Crystal; Symmetry; Theory; V/N [A^3/atom]
Ni3SiO5; P21/m; r2SCAN+U; 9.5
CuGaO; I4/mmm; DFT (r2SCAN); 14.4